With r²SCAN+rVV10, we obtain for a free-standing HfO2 slab (parent phase: polar orthorhombic Pca21, orientation: (001), cation layers: 6) (c as the polar axis, each termination takes up 2 HF per cell of area 26 Å², terminations named for their as-cleaved polarity) (remark: not checked against measurements; the film left that phase as it relaxed, and what it became depends on the search) a half the slab's total excess 2D stress along the 5.01 Å lattice vector (tensile positive) of -6.71 N/m, a half the slab's total excess 2D stress perpendicular to the 5.01 Å lattice vector (tensile positive) of -6.81 N/m and an excess shear stress per face along the 5.01 Å cell edge (absolute value) of 0.03 N/m.